Q: What does r²SCAN+rVV10 give for melt-quenched amorphous Hf0.51Al0.34La0.15O1.755 (remark: a learned potential made the glass; this method failed its lab check; its conductivities tend to be low)?
A: The thermal conductivity at 600 K from Allen-Feldman theory is 0.957 W m-1 K-1.

Task: estimate the r²SCAN+rVV10 result for melt-quenched amorphous In0.57Al0.3Zr0.13O1.565 (remark: a learned potential made the glass; this method failed its lab check; its conductivities tend to be low).
Answer: thermal conductivity at 600 K from Allen-Feldman theory 0.958 W m-1 K-1

Task: estimate the r²SCAN+rVV10 result for melt-quenched amorphous B0.26C0.48N0.26 (density 3.254 g/cm³) (remark: a learned potential made the glass; the glass is under strong stress; this method failed its lab check; its conductivities tend to be low).
Answer: thermal conductivity at 100 K from Allen-Feldman theory 0.466 W m-1 K-1, thermal conductivity at 150 K from Allen-Feldman theory 0.917 W m-1 K-1, thermal conductivity at 200 K from Allen-Feldman theory 1.39 W m-1 K-1, thermal conductivity at 250 K from Allen-Feldman theory 1.82 W m-1 K-1, thermal conductivity at 400 K from Allen-Feldman theory 2.75 W m-1 K-1 and thermal conductivity at 500 K from Allen-Feldman theory 3.12 W m-1 K-1

Task: estimate the r²SCAN+rVV10 result for melt-quenched amorphous Ta0.55Ba0.19Ge0.15Si0.11O2.085 (remark: a learned potential made the glass; this method failed its lab check; its conductivities tend to be low).
Answer: thermal conductivity at 600 K from Allen-Feldman theory 0.615 W m-1 K-1

Q: What does r²SCAN+rVV10 give for melt-quenched amorphous La0.51Al0.34Zr0.15O1.575 (remark: a learned potential made the glass; this method failed its lab check; its conductivities tend to be low)?
A: The thermal conductivity at 100 K from Allen-Feldman theory is 0.408 W m-1 K-1, the thermal conductivity at 150 K from Allen-Feldman theory is 0.559 W m-1 K-1, the thermal conductivity at 200 K from Allen-Feldman theory is 0.665 W m-1 K-1, the thermal conductivity at 250 K from Allen-Feldman theory is 0.739 W m-1 K-1, the thermal conductivity at 400 K from Allen-Feldman theory is 0.853 W m-1 K-1 and the thermal conductivity at 500 K from Allen-Feldman theory is 0.887 W m-1 K-1.

Q: What does r²SCAN+rVV10 give for melt-quenched amorphous In0.68Sn0.23Si0.09O1.66 (remark: a learned potential made the glass; this method failed its lab check; its conductivities tend to be low)?
A: The thermal conductivity at 600 K from Allen-Feldman theory is 0.841 W m-1 K-1.

Q: What does r²SCAN+rVV10 give for melt-quenched amorphous As0.05Sb0.25Te0.45S0.25 (remark: a learned potential made the glass; this method failed its lab check; its conductivities tend to be low)?
A: The thermal conductivity at 100 K from Allen-Feldman theory is 0.142 W m-1 K-1, the thermal conductivity at 150 K from Allen-Feldman theory is 0.148 W m-1 K-1, the thermal conductivity at 200 K from Allen-Feldman theory is 0.151 W m-1 K-1, the thermal conductivity at 250 K from Allen-Feldman theory is 0.152 W m-1 K-1, the thermal conductivity at 400 K from Allen-Feldman theory is 0.153 W m-1 K-1 and the thermal conductivity at 500 K from Allen-Feldman theory is 0.154 W m-1 K-1.

Task: estimate the r²SCAN+rVV10 result for amorphous As25Sn7Se68 (remark: a learned potential made the glass; this method failed its lab check; its conductivities tend to be low).
Answer: thermal conductivity at 100 K from Allen-Feldman theory 0.134 W m-1 K-1, thermal conductivity at 150 K from Allen-Feldman theory 0.142 W m-1 K-1, thermal conductivity at 200 K from Allen-Feldman theory 0.146 W m-1 K-1, thermal conductivity at 250 K from Allen-Feldman theory 0.148 W m-1 K-1, thermal conductivity at 400 K from Allen-Feldman theory 0.150 W m-1 K-1 and thermal conductivity at 500 K from Allen-Feldman theory 0.150 W m-1 K-1

Q: What does r²SCAN+rVV10 give for melt-quenched amorphous In0.13Sb0.55Se0.32 (remark: a learned potential made the glass; this method failed its lab check; its conductivities tend to be low)?
A: The thermal conductivity at 600 K from Allen-Feldman theory is 0.182 W m-1 K-1.

Task: estimate the r²SCAN+rVV10 result for amorphous Al54Ti46 oxide (remark: a learned potential made the glass; this method failed its lab check; its conductivities tend to be low).
Answer: thermal conductivity at 100 K from Allen-Feldman theory 0.536 W m-1 K-1, thermal conductivity at 150 K from Allen-Feldman theory 0.830 W m-1 K-1, thermal conductivity at 200 K from Allen-Feldman theory 1.05 W m-1 K-1, thermal conductivity at 250 K from Allen-Feldman theory 1.22 W m-1 K-1, thermal conductivity at 400 K from Allen-Feldman theory 1.49 W m-1 K-1 and thermal conductivity at 500 K from Allen-Feldman theory 1.58 W m-1 K-1

Task: estimate the r²SCAN+rVV10 result for amorphous Sn70Si30 oxide (remark: a learned potential made the glass; this method failed its lab check; its conductivities tend to be low).
Answer: thermal conductivity at 100 K from Allen-Feldman theory 0.379 W m-1 K-1, thermal conductivity at 150 K from Allen-Feldman theory 0.494 W m-1 K-1, thermal conductivity at 200 K from Allen-Feldman theory 0.570 W m-1 K-1, thermal conductivity at 250 K from Allen-Feldman theory 0.622 W m-1 K-1, thermal conductivity at 400 K from Allen-Feldman theory 0.707 W m-1 K-1 and thermal conductivity at 500 K from Allen-Feldman theory 0.734 W m-1 K-1

Task: estimate the r²SCAN+rVV10 result for melt-quenched amorphous Sn0.57Ga0.33Zn0.1O1.735 (remark: a learned potential made the glass; this method failed its lab check; its conductivities tend to be low).
Answer: thermal conductivity at 100 K from Allen-Feldman theory 0.451 W m-1 K-1, thermal conductivity at 150 K from Allen-Feldman theory 0.608 W m-1 K-1, thermal conductivity at 200 K from Allen-Feldman theory 0.718 W m-1 K-1, thermal conductivity at 250 K from Allen-Feldman theory 0.795 W m-1 K-1, thermal conductivity at 400 K from Allen-Feldman theory 0.918 W m-1 K-1 and thermal conductivity at 500 K from Allen-Feldman theory 0.955 W m-1 K-1

Q: What does r²SCAN+rVV10 give for melt-quenched amorphous Ge0.31As0.11Sb0.16Se0.42 (remark: a learned potential made the glass; this method failed its lab check; its conductivities tend to be low)?
A: The thermal conductivity at 100 K from Allen-Feldman theory is 0.155 W m-1 K-1, the thermal conductivity at 150 K from Allen-Feldman theory is 0.164 W m-1 K-1, the thermal conductivity at 200 K from Allen-Feldman theory is 0.168 W m-1 K-1, the thermal conductivity at 250 K from Allen-Feldman theory is 0.170 W m-1 K-1, the thermal conductivity at 400 K from Allen-Feldman theory is 0.173 W m-1 K-1 and the thermal conductivity at 500 K from Allen-Feldman theory is 0.173 W m-1 K-1.

Q: What does r²SCAN+rVV10 give for amorphous Ti35Si33Nb32 oxide (remark: a learned potential made the glass; this method failed its lab check; its conductivities tend to be low)?
A: The thermal conductivity at 600 K from Allen-Feldman theory is 0.950 W m-1 K-1.

Q: What does r²SCAN+rVV10 give for melt-quenched amorphous Si0.27As0.2Te0.53 (remark: a learned potential made the glass; this method failed its lab check; its conductivities tend to be low)?
A: The thermal conductivity at 600 K from Allen-Feldman theory is 0.118 W m-1 K-1.

Q: What does r²SCAN+rVV10 give for melt-quenched amorphous Ge0.4As0.26Se0.34 (remark: a learned potential made the glass; this method failed its lab check; its conductivities tend to be low)?
A: The thermal conductivity at 600 K from Allen-Feldman theory is 0.207 W m-1 K-1.